DFT results

With r2SCAN, we obtain for Ge$_{3}$NbN$_{5}$ in P$\bar{3}$m1 a T$_{vis}$ (daylight, 200 nm thick film) of 7 %, a plasmonic FOM (−Re ε/Im ε) at 555 nm of 0.00, a reflectance at 555 nm of 26 % and a polarization-dependent reflectance difference (555 nm) of 0 points. Calculations on Sc$_{17}$CO$_{6}$N$_{10}$ in C2/m with r2SCAN yield a T$_{vis}$ (daylight, 200 nm thick film) of 20 % and a reflectance at 555 nm of 6 %.